Relaxed structures from a DFT study of these cases:
- MoO2Cl2 adsorbed on a full inhibitor layer of aniline (bound by aniline + OH* → C6H6N* + H2O; 3.3 per nm²) on hydroxylated hexagonal La2O3(0001), with 10.0 OH per nm²
- the reaction [C6H6N]* + MoO2Cl2 → Cl* + [C6H6N]MoO2Cl at a full inhibitor layer of aniline (bound by aniline + OH* → C6H6N* + H2O; 3.3 per nm²) on hydroxylated hexagonal La2O3(0001), with 10.0 OH per nm²
- the reaction MoO2Cl2 → MoO2Cl* + Cl* at a full inhibitor layer of aniline (bound by aniline + OH* → C6H6N* + H2O; 3.3 per nm²) on hydroxylated hexagonal La2O3(0001), with 10.0 OH per nm²
- MoO2Cl2 adsorbed on a full inhibitor layer of aniline (bound by aniline + OH* → C6H6N* + H2O; 3.3 per nm²), less one molecule per cell, on hydroxylated hexagonal La2O3(0001), with 10.0 OH per nm²
- the reaction [C6H6N]* + MoO2Cl2 → Cl* + [C6H6N]MoO2Cl at a full inhibitor layer of aniline (bound by aniline + OH* → C6H6N* + H2O; 3.3 per nm²), less one molecule per cell, on hydroxylated hexagonal La2O3(0001), with 10.0 OH per nm²
- the reaction MoO2Cl2 → MoO2Cl* + Cl* at a full inhibitor layer of aniline (bound by aniline + OH* → C6H6N* + H2O; 3.3 per nm²), less one molecule per cell, on hydroxylated hexagonal La2O3(0001), with 10.0 OH per nm²

They can include metastable forms and reference structures, such as a clean host or a free molecule. Learned potentials proposed many of the starting structures, and made any amorphous part.

A slab (C18Cl2H27La36MoN3O59), relaxed in r2SCAN+rVV10 with the first 45 atoms held:
146
Lattice="11.7859 0 0 -5.893 10.2069 0 0 0 30" pbc="T T F"
O 1.963 1.134 6
O 5.891 1.134 6
O 9.82 1.134 6
O -0.001 4.536 6
O 3.927 4.536 6
O 7.856 4.536 6
O -1.966 7.938 6
O 1.963 7.938 6
O 5.891 7.938 6
La -0.001 2.267 6.603
La 3.928 2.267 6.603
La 7.856 2.267 6.603
La -1.965 5.67 6.603
La 1.963 5.67 6.603
La 5.892 5.67 6.603
La -3.93 9.072 6.603
La -0.001 9.072 6.603
La 3.928 9.072 6.603
O 3.926 0 8.106
O 7.855 0 8.106
O 11.784 0 8.106
O 1.962 3.402 8.106
O 5.891 3.402 8.106
O 9.82 3.402 8.106
O -0.002 6.805 8.106
O 3.926 6.805 8.106
O 7.855 6.805 8.106
La 1.96 1.131 9.585
La 5.888 1.131 9.585
La 9.817 1.131 9.585
La -0.005 4.533 9.585
La 3.924 4.533 9.585
La 7.853 4.533 9.585
La -1.969 7.936 9.585
La 1.96 7.936 9.585
La 5.888 7.936 9.585
O -0.004 2.265 10.241
O 3.924 2.265 10.241
O 7.853 2.265 10.241
O -1.968 5.668 10.241
O 1.96 5.668 10.241
O 5.889 5.668 10.241
O -3.933 9.07 10.241
O -0.004 9.07 10.241
O 3.924 9.07 10.241
O 5.885 1.006 12.024
O 1.897 1.175 12.025
O 9.887 1.196 12.034
O 5.883 7.952 11.971
O 3.963 4.583 12.086
O 7.793 4.593 12.051
O 1.929 7.876 12.13
O 0.016 4.579 12.239
O -1.922 7.859 12.204
La 3.922 2.22 12.65
La 7.851 2.24 12.645
La 5.881 5.779 12.718
La 0.015 9.03 12.668
La -3.994 9.115 12.706
La 3.96 9.124 12.733
La 0.001 2.263 12.795
La -2.045 5.567 12.802
La 2.057 5.63 12.846
O 5.867 2.813 14.121
O 5.934 10.067 14.194
O 8.112 0.207 14.345
O 2.629 3.185 14.339
O 9.186 3.301 14.256
O -4.029 7.196 14.306
O 4.006 7.278 14.275
O 3.638 0.076 14.372
H 5.906 3.699 14.583
O 0.029 8.543 15.112
O 5.858 5.151 15.154
O -0.008 2.576 15.337
O 1.768 5.733 15.305
O -1.675 5.821 15.294
La 5.952 0.778 15.538
La -2.176 8.028 15.648
La 1.925 1.342 15.716
La 9.771 1.447 15.707
La 5.849 7.786 15.747
La 3.759 4.488 15.931
La 8.066 4.65 15.911
La 2.187 7.974 15.972
O 7.479 2.314 16.521
La 0.012 4.683 16.555
O 4.233 2.076 16.704
O -3.994 9.307 16.751
O 4.185 9.426 16.755
O 4.101 6.588 17.082
O 9.792 3.438 17.253
H 7.548 2.251 17.486
N 7.388 6.611 17.53
H 5.989 4.315 17.574
N 0.93 9.846 17.589
H 4.15 1.978 17.662
N 1.817 3.264 17.72
H 4.052 9.244 17.697
H 0.102 9.26 17.719
H -4.186 9.43 17.692
H -0.336 1.731 17.933
O 1.118 6.821 17.938
H -3.9 7.428 17.868
H 4.272 6.658 18.029
H -0.438 7.342 18.098
O -1.418 7.495 18.064
H -1.973 3.555 18.216
H 2.448 3.897 18.225
H 9.076 0.921 18.312
C 0.503 1.379 18.526
C 6.423 4.604 18.529
C 1.657 2.192 18.578
C 7.145 5.811 18.637
H -1.722 6.792 18.671
C 7.139 0.126 18.848
C 8.346 0.807 19.105
C 0.367 0.25 19.329
H 5.337 9.885 19.309
O 3.173 7.894 19.421
C 2.65 1.817 19.518
H 5.689 2.84 19.509
Cl -0.56 4.911 19.492
Mo 1.984 6.67 19.535
C 6.212 3.782 19.632
O 2.872 5.212 19.557
H 3.505 2.473 19.657
H -0.559 9.636 19.788
C 7.63 6.145 19.92
C 0.379 10.162 19.947
H -3.589 7.065 20.038
C -4.511 10.08 20.199
C 2.515 0.684 20.299
C 8.679 1.261 20.373
H 9.623 1.774 20.523
H -4.628 9.209 20.83
C 6.672 4.151 20.885
H 3.296 0.438 21.009
C 7.383 5.343 21.017
C 6.613 0.398 21.214
C 7.82 1.052 21.444
Cl 1.029 7.086 21.559
H 6.492 3.517 21.741
H 5.935 0.213 22.04
H 7.762 5.641 21.987
H 8.085 1.393 22.436

A slab (C12ClH21La36N2O57), relaxed in r2SCAN+rVV10 with the first 45 atoms held:
129
Lattice="11.7859 0 0 -5.893 10.2069 0 0 0 30" pbc="T T F"
O 1.963 1.134 6
O 5.891 1.134 6
O 9.82 1.134 6
O -0.001 4.536 6
O 3.927 4.536 6
O 7.856 4.536 6
O -1.966 7.938 6
O 1.963 7.938 6
O 5.891 7.938 6
La -0.001 2.267 6.603
La 3.928 2.267 6.603
La 7.856 2.267 6.603
La -1.965 5.67 6.603
La 1.963 5.67 6.603
La 5.892 5.67 6.603
La -3.93 9.072 6.603
La -0.001 9.072 6.603
La 3.928 9.072 6.603
O 3.926 0 8.106
O 7.855 0 8.106
O 11.784 0 8.106
O 1.962 3.402 8.106
O 5.891 3.402 8.106
O 9.82 3.402 8.106
O -0.002 6.805 8.106
O 3.926 6.805 8.106
O 7.855 6.805 8.106
La 1.96 1.131 9.585
La 5.888 1.131 9.585
La 9.817 1.131 9.585
La -0.005 4.533 9.585
La 3.924 4.533 9.585
La 7.853 4.533 9.585
La -1.969 7.936 9.585
La 1.96 7.936 9.585
La 5.888 7.936 9.585
O -0.004 2.265 10.241
O 3.924 2.265 10.241
O 7.853 2.265 10.241
O -1.968 5.668 10.241
O 1.96 5.668 10.241
O 5.889 5.668 10.241
O -3.933 9.07 10.241
O -0.004 9.07 10.241
O 3.924 9.07 10.241
O 5.887 1.053 12.005
O 1.9 1.155 12.021
O 9.884 1.184 12.047
O 5.882 7.936 11.969
O 3.97 4.581 12.105
O 7.779 4.563 12.075
O -1.905 7.867 12.149
O 1.943 7.912 12.131
O -0.006 4.557 12.24
La 3.901 2.222 12.659
La 7.855 2.221 12.689
La 2.028 5.644 12.743
La 5.892 5.781 12.736
La -3.969 9.07 12.732
La 0.003 9.082 12.653
La 0.011 2.237 12.808
La -2.066 5.606 12.765
La 3.993 9.122 12.757
O 5.819 2.783 14.189
O -5.725 10 14.165
O 2.45 3.191 14.289
O 9.19 3.281 14.329
O -4.05 7.112 14.304
O 4.025 7.273 14.325
O 3.679 0.142 14.354
O 8.174 0.216 14.441
H 5.876 3.647 14.674
O 0.073 8.733 15.009
O 1.706 5.851 15.139
O 5.849 5.176 15.237
O -1.671 5.848 15.16
O -0.046 2.41 15.422
La 1.917 1.211 15.638
La 5.806 0.828 15.756
La 3.664 4.595 15.802
La 5.896 7.74 15.8
La -1.96 8.034 15.845
La 9.663 1.446 15.858
La 8.065 4.72 15.852
La 2.127 8.005 15.874
La -0.005 4.666 16.245
O 4.033 2.342 16.649
O 7.438 2.421 16.581
O -4.097 9.215 16.69
O 4.344 9.427 16.73
O 3.888 6.614 17.213
O -0.026 6.974 17.256
O -1.931 3.605 17.365
O -1.492 9.836 17.414
H 7.476 2.39 17.546
H 3.944 2.093 17.581
H 4.031 9.337 17.638
H -3.731 9.44 17.557
N 7.532 6.603 17.69
H 0.253 2.072 17.94
N 1.903 4.143 17.928
H 5.861 4.577 17.894
H -3.725 7.405 18.022
Cl 1.618 9.929 18.103
H 4.03 6.707 18.16
H 0.083 7.286 18.159
H -0.905 9.723 18.17
H 9.599 3.655 18.294
H 2.444 4.905 18.337
C 1.125 1.943 18.579
C 6.653 4.561 18.639
C 2.027 3.028 18.716
C 7.561 5.64 18.676
H -5.366 10.194 19.205
C 1.26 0.779 19.33
H 6.039 2.677 19.46
C 6.747 3.497 19.534
C 3.061 2.858 19.67
C 8.53 5.616 19.71
H 3.763 3.673 19.825
H -2.545 6.436 19.773
C 2.301 0.628 20.237
C 3.192 1.689 20.402
C 7.729 3.478 20.512
C 8.608 4.562 20.601
H -3.485 9.926 20.814
H 4.005 1.603 21.116
H 7.808 2.645 21.199
H -2.413 4.573 21.37
